First-principles data

| Compound | System | Method | Remark | +1/0 transition level above the VBM of bixbyite In₂O₃ [eV] |
|---|---|---|---|---|
| near-interface V_O, a-Al₂O₃ on bixbyite In₂O₃(001) | 3.1 Å deep in the a-Al₂O₃ layer measured from interface 2, bonded to 3 Al | HISS | one site in one model; one charge is only metastable; the same calculation in HSE06 missed its lab check | 4.06 |